{"formula": "non-crystalline Ga-Zn oxide of metal composition Ga:Zn = 1:1", "case": "Ga atom (bonded to 5 O; 3.71 Å from the defect) at interstitial H (charge -1; as a hydroxyl; nearest metals Ga at 2.4 Å, Ga at 2.5 Å, Zn at 2.5 Å, Ga at 2.7 Å and Ga at 2.9 Å)", "xc": "LAK on r2SCAN geometries", "remark": "such values missed their lab check; a learned potential made the glass; metals trap two of the electrons, and in HSE06 such forms are almost never as stable as charge +1; includes a lasting rearrangement of the glass", "gallium-71 quadrupolar coupling C_Q [MHz]": 15.3}
{"formula": "isolated neutral Sc–Rb atom pair", "case": "lowest electronic state found, spin-unrestricted", "xc": "scalar-relativistic r2SCAN", "number of unpaired electrons (n_α − n_β) at r = 0.6 Å": 0.00, "number of unpaired electrons (n_α − n_β) at r = 0.7 Å": 2, "number of unpaired electrons (n_α − n_β) at r = 0.8 Å": 2, "number of unpaired electrons (n_α − n_β) at r = 0.9 Å": 4, "number of unpaired electrons (n_α − n_β) at r = 1 Å": 4, "number of unpaired electrons (n_α − n_β) at r = 1.1 Å": 6}
{"formula": "zinc-blende GaP", "sg": "F-43m", "case": "vacancy on P's site, charge +3, no free-carrier scattering, 1e20 defects/cm³", "xc": "HSE06 (partly with r2SCAN force constants) + T-matrix and Boltzmann transport", "remark": "the same calculation in r2SCAN missed its lab check on dopants that give free carriers; the defect's scattering is probably a little low; a lower structure may have been missed; this charge state may not be the stable one", "average inverse relaxation time for phonon-defect scattering at 0.5 THz [ns⁻¹]": 0.11, "average inverse relaxation time for phonon-defect scattering at 1 THz [ns⁻¹]": 2.0, "average inverse relaxation time for phonon-defect scattering at 1.5 THz [ns⁻¹]": 13, "average inverse relaxation time for phonon-defect scattering at 2 THz [ns⁻¹]": 56, "average inverse relaxation time for phonon-defect scattering at 3 THz [ns⁻¹]": 120}
{"formula": "non-crystalline Ga-Zn oxide of metal composition Ga:Zn = 1:5", "case": "Zn atom (neighbours O at 1.94, 1.95, 2.09 and 2.26 Å; nearest metal Zn at 2.78 Å; 2.32 Å from the defect) at an O vacancy (charge +1; the missing O was bonded to 4 Zn; nearest metals Zn at 1.8 Å, Zn at 2.3 Å, Zn at 2.5 Å, Zn at 2.7 Å and Zn at 3.1 Å)", "xc": "LAK on r2SCAN geometries", "remark": "not checked against measurements; a learned potential made the glass; it may ionize in a larger cell; the isotropic part lacks core polarization; this form is never the stable one in HSE06", "⁶⁷Zn Fermi contact coupling constant [MHz]": 5.5, "principal ⁶⁷Zn hyperfine coupling constant of smallest magnitude [MHz]": 3.2, "⁶⁷Zn hyperfine tensor eigenvalue of second-largest magnitude [MHz]": 4.5, "largest-magnitude ⁶⁷Zn A-tensor principal component [MHz]": 8.8}
{"formula": "vanadium on W's site beside O on Se's site in free-standing monolayer 2H-WSe2", "xc": "dielectric-dependent range-separated hybrid r2SCAN", "remark": "a charge is only barely stable", "ground-state charge for electron chemical potential at midgap [e]": -1, "highest thermodynamically stable charge state [e]": 1, "lower end of the range of stable charges [e]": -1}
{"formula": "gaseous FeCpCl(CO)2", "case": "name: dicarbonylchloro(cyclopentadienyl)iron", "xc": "ωB97M-V//ωB97X-D3(BJ)", "cation relaxation energy (E_relaxed − E_neutral geometry) [eV]": -0.33, "anion energy change on optimisation from the neutral molecule's geometry [eV]": -0.66}
{"formula": "bare (111) face of copper", "case": "reaction [CH3O3S]* + HfCp(NMe2)3 → NMe2* + [CH3O3S]Hf(C5H5)(NMe2)2 (HfCp(NMe2)3 = (cyclopentadienyl)tris(dimethylamido)hafnium) at a full inhibitor layer of methanesulfonic acid (bound by MeSO3H → CH3SO3* + ½ H2; 5.4 per nm²), 1.48 nm² cell", "xc": "optB88-vdW//r2SCAN+rVV10", "remark": "not checked against measurements; a surface atom is drawn up, over an unknown barrier; the reference layer relaxed to a lower form", "reaction energy from the separated reactants to the adsorbed products [eV]": -0.40, "reaction energy from the separated reactants to the separated products [eV]": 0.42}
{"formula": "non-crystalline Ga-Zn oxide of metal composition Ga:Zn = 2:1", "case": "H atom (neighbours Ga at 1.71 Å (which has 3 O), Ga at 1.72 Å (4 O); nearest O at 2.50 and 2.54 Å) at an O vacancy holding one H (charge 0; as H on metal; the missing O was bonded to 3 Ga; nearest metals Ga at 1.7 Å, Ga at 1.9 Å, Ga at 2.2 Å, Zn at 3.1 Å and Ga at 3.1 Å)", "xc": "HSE06 on r2SCAN geometries", "remark": "not checked against measurements; a learned potential made the glass; this form is never the stable one in HSE06", "isotropic ¹H HFCC [MHz]": 138, "smallest-magnitude principal value of the ¹H hyperfine tensor [MHz]": 128, "¹H hyperfine coupling tensor principal component (intermediate in magnitude) [MHz]": 129, "¹H hyperfine coupling tensor principal component (largest in magnitude) [MHz]": 158}
{"formula": "MeOH adsorbed on Si(100)-(2×1), with one H on each dimer atom", "case": "coverage 0.85 per nm², intact", "xc": "r2SCAN+rVV10", "net atoms-in-molecules (Bader) charge on the adsorbate [e]": -0.02, "adsorption-induced vacuum level shift [eV]": -0.33}
{"formula": "amorphous multicomponent oxide with In, Ga and Zn cations in a mole ratio of 3:1:2", "case": "O atom (bonded to 3 In and 1 Zn; 2.74 Å from the defect) at an O vacancy (charge 0; the missing O was bonded to 3 In; nearest metals In at 1.3 Å, In at 1.9 Å, In at 2.6 Å, In at 3.6 Å and Zn at 3.8 Å)", "xc": "r2SCAN", "remark": "not checked against measurements; a learned potential made the glass; with the core hole its sign may differ", "ΔE_B(O 1s, initial state) with respect to the pristine-film O average [eV]": 0.05, "ΔE_B(O 1s, initial state) with respect to the same site in the defect-free cell [eV]": 0.12}
{"formula": "pristine NiAl(110)", "case": "intact adsorbed SiCl2, coverage 1.08 per nm²", "xc": "r2SCAN on r2SCAN+rVV10 geometries", "work function (WF) of the surface with the adsorbed species [eV]": 5.04}
{"formula": "wurtzite ZnO", "sg": "P63mc", "case": "Cu on Zn's site, charge 0, spin 1/2, about Cs symmetry, nucleus: Zn with 4 O at 1.96 to 1.99 Å, 3.17 Å from the atom with the most spin", "xc": "HSE06", "remark": "its structure isn't quite that of the measured centre; the isotropic part lacks core polarization", "a_iso(⁶⁷Zn) [MHz]": -1.25, "Zn-67 anisotropic HFCC A_dip (A∥ = A_iso + 2A_dip) [MHz]": -0.28}
{"formula": "rhodium silicide", "sg": "Pnma", "case": "random distribution of Si on the Rh sublattice, 3.0 per 100 lattice sites, or 6% of the Rh sites, atoms at rest, averaged over directions", "xc": "LDA + Kubo-Greenwood on PBEsol geometries", "remark": "not checked against measurements; may be somewhat high, as the method gives the perfect crystal a resistivity too; the host has few or slow carriers, so it may be off severalfold; a cell changed shape, which a film might not allow", "ρ_0 [μΩ cm]": 120, "ρ_res/c (c = defect concentration) [μΩ cm per % of sites]": 40}
{"formula": "amorphous SiO2 with 4.1 OH per 100 Å² of surface", "case": "reaction O-H* + RuCp2 → O-Ru(C5H5)* + CpH (RuCp2 = bis(cyclopentadienyl)ruthenium) at a full inhibitor layer of trimethoxy(propyl)silane (bound by Si(nPr)(OMe)3 + H* → SiC5H13O2* + CH4O; 2.8 per nm²), 1.45 nm² cell", "xc": "r2SCAN+rVV10", "remark": "not checked against measurements; from a constrained structure, not a true saddle; one patch of a glass that a learned potential made; the slab has a lower form", "TS energy relative to separated reactants [eV]": 5.03, "transition-state energy relative to the adsorbed state [eV]": 5.54, "change in transition-state energy on inhibition, inhibited minus uninhibited, most favourable site on each surface [eV]": 4.44}
{"formula": "CH3CH(CH3)CHC(CH3)CH3 adsorbate on Ru(0001)", "xc": "rev-vdW-DF2", "nearest-neighbour C_ads–Ru_surf distance [Å]": 2.20, "nearest-neighbour H_ads–Ru_surf distance [Å]": 1.91, "maximum C–C bond distance in the adsorbate [Å]": 1.54, "longest C-H bond length in the adsorbate [Å]": 1.16}
{"formula": "ceria (CeO2)", "sg": "Fm-3m", "case": "Ga on Ce's site, with the pure elements as reservoirs", "xc": "r2SCAN with HSE06 band edges", "remark": "not checked against measurements", "defect formation enthalpy with the Fermi energy at midgap [eV]": 8.22, "energetically most favorable charge state, Fermi level halfway between VBM and CBM [e]": -1}
{"formula": "amorphous multicomponent oxide with In, Ga and Zn cations in a mole ratio of 2:1:1", "case": "In atom (bonded to 5 O at 2.06 to 2.19 Å), defect-free, quenched sample 5", "xc": "LAK on r2SCAN geometries", "remark": "such values missed their lab check, which had only other elements; a learned potential made the glass", "¹¹⁵In nuclear quadrupole coupling constant (C_Q) [MHz]": 290}
{"formula": "gas-phase dissociative electron attachment e⁻ + tBu-dad → (CH3)3CNCH⁻ + (CH3)3CNCH", "case": "parent molecule: 1,4-di-tert-butyl-1,4-diazabutadiene", "xc": "ωB97M-V//ωB97X-D3(BJ)", "remark": "not checked against measurements", "thermochemical threshold E_th(0 K) [eV]": 3.20}
{"formula": "polar orthorhombic (Pca21) HfO2 with Ca on 3.12% of the cation sites and compensating vacancies on 1.56% of the O sites", "case": "(111) film at +3% biaxial strain, one quasi-random Hf31CaO63 cell, single domain, axis 1 the long one and 3 along the polarization as counted from fluorite", "xc": "LDA", "remark": "not checked against measurements", "elastic stiffness coefficient c44 (Voigt notation) [GPa]": 73, "elastic stiffness coefficient c55 (Voigt notation) [GPa]": 57, "elastic stiffness coefficient c66 (Voigt notation) [GPa]": 95}
{"formula": "Ga2O3 (amorphous)", "case": "one H2O molecule, at one cell's lowest site, centred 1.92 Å from the nearest atom of the undisturbed glass, closest contact H to O 1.38 Å, at rest", "xc": "r2SCAN+rVV10", "remark": "a learned potential made the glass; for the intact gas, which may also react with the glass", "net AIM charge on the molecule [e]": -0.02, "greatest distance between bonded atoms of the molecule [Å]": 1.064, "maximum atomic displacement of the glass [Å]": 0.74, "glass strain energy [eV]": 1.08}
{"formula": "Ir(111) surface, no adsorbates or surface termination groups", "case": "reaction MoOCl4 → MoOCl3* + Cl* (dissociative adsorption), 1.02 nm² cell", "xc": "rev-vdW-DF2//r2SCAN+rVV10", "remark": "not checked against measurements", "E_rxn (product vs. separated reactants) [eV]": -3.07}
{"formula": "C-for-Si substitution at the (113) twin interface in TiSi2 with the C54 structure", "case": "one solute atom per 0.72 nm², with a the shortest axis and c the longest", "xc": "PBEsol", "remark": "not checked against measurements; the fracture surfaces are metastable", "change in ideal work of separation per segregant atom, Rice-Wang thermodynamic model, segregant remaining at its as-fractured site (negative if embrittling) [eV]": 0.26}
{"formula": "gaseous Si(CF3)3", "case": "name: tris(trifluoromethyl)silicon", "xc": "ωB97M-V//ωB97X-D3(BJ)", "Si(3p) character of the attached electron's orbital at the anion's equilibrium geometry [%]": 57, "Si(3s) character of the attached electron's orbital at the anion's equilibrium geometry [%]": 24, "F(2p) character of the attached electron's orbital at the anion's equilibrium geometry [%]": 8, "C(2p) character of the attached electron's orbital at the anion's equilibrium geometry [%]": 5, "root-mean-square radius of the excess electron's orbital at the optimized anion geometry [Å]": 1.7}
{"formula": "baddeleyite-type hafnia", "case": "Co-for-Hf substitution, net spin 3 μB at charge +2 and 2 μB at charge +1, in a metastable form at charge +2", "xc": "HISS + one-dimensional multiphonon theory with HSE06 coupling", "remark": "the same atoms are lower as another defect; the spin is unsure; the host also self-traps holes; such values missed their lab check badly, and real capture can be far faster", "σ_p (direct multiphonon, 300 K, q = +1) [cm²]": 1.1e-17}